Compound; Space group; Case; Theory; Remark; Result
rhombohedral CrLiSe2; No. 166; (11-20)-oriented surface, film 11.0 angstroms in thickness; HISS; -; calculated bandgap energy 0.98 eV
orthorhombic MoTa3S6Se2; No. 44; neutral Ta vacancy (next to 4 S and 2 Se), 24-site supercell; r2SCAN+D3(BJ); -; near-Fermi-level density of states (DOS, window half-width ≈ 0.4 eV) 0.562 states/eV per atom
orthorhombic CuFeNb3; No. 69; -; SevenNet-l3i5 (machine-learned potential); -; ΔEf 0.08 eV per atom
monoclinic BiSb3Se4Te2; No. 8; sheet, 1-layer-thick film; r2SCAN+rVV10; doubtful: it includes the strain energy of another functional's geometry; ΔEf -0.18 eV per atom
MgPb7Se8; P-1; neutral Pb-on-Se antisite (site 3 of 4), 32-atom cell; HSEsol; -; "calculated largest energy gap near the Fermi level 0.257 eV; calculated energy gap between occupied and unoccupied states 0.257 eV; total magnetic moment per cell 2 μB; maximum atom-resolved spin moment 0.392 μB"
monoclinic Sn4AgAuNi2; No. 12; (010)-oriented surface, film 4.1 angstroms in thickness; BEEF-vdW; doubtful; near-Fermi-level density of states (DOS, window half-width ≈ 0.2 eV) 0.532 states/eV per atom
monoclinic InSc2N3; No. 10; In-site Ge, 1-in-4 replacement; HSE06; doubtful: it includes the strain energy of another functional's geometry; energy of substitution 1.39 eV
WZnAl2; I-4m2; (100) surface, 9.2 Å film; r2SCAN; -; E_vac − EF 4.36 eV
ZrP2O6F2; -; neutral P vacancy in a sheet, 33-atom cell; r2SCAN+D3(BJ)-ATM; -; EA 5.76 eV
monoclinic Pd8YSr3; No. 8; neutral Pd vacancy (site 3 of 4), 36-atom host supercell, chemical potentials taken from the elemental phases; HSE06; doubtful: it includes the strain energy of another functional's geometry; E_form 2.05 eV
orthorhombic ZnCa2O3; No. 71; -; r2SCAN+D3(BJ)-ATM; -; calculated bandgap energy 3.52 eV
Ti5Se8; C2/m; Br substituting for Se (site 3 of 3), 1 in 16; SevenNet-l3i5 (machine-learned potential); -; energy of substitution 0.26 eV